Computed values

r²SCAN predicts that Rh₂AgSi (#123) has a near-Fermi-level density of states (DOS, window half-width ≈ 0.4 eV) of 0.451 states/eV per atom.